{"formula": "BaLaCu₄", "sg": "#191", "case": "(0001) facet", "xc": "r2SCAN", "work function Φ [eV]": 2.04}
{"formula": "BaAuAs", "sg": "P63/mmc", "case": "(10-12) surface", "xc": "r2SCAN+rVV10", "work function Φ [eV]": 3.13}
{"formula": "CePa₂", "sg": "#191", "case": "(101̄1) facet", "xc": "PBE", "work function Φ [eV]": 3.35}
{"formula": "Hf₂Sb", "sg": "#139", "case": "(001) facet", "xc": "r2SCAN+rVV10", "work function Φ [eV]": 4.55}
{"formula": "Y₂Os", "sg": "#140", "case": "(110) facet", "xc": "PBE", "work function Φ [eV]": 2.79}
{"formula": "CaLa4N4H", "sg": "I4/m", "case": "(310) surface", "xc": "r2SCAN+rVV10", "work function Φ [eV]": 2.27}
{"formula": "Ba2OsO4", "sg": "I4/mmm", "case": "(001) surface", "xc": "r2SCAN+rVV10", "work function Φ [eV]": 1.16}
{"formula": "Mg₁₀Pd₉Au₂", "sg": "#139", "case": "(110) facet", "xc": "r2SCAN", "work function Φ [eV]": 4.20}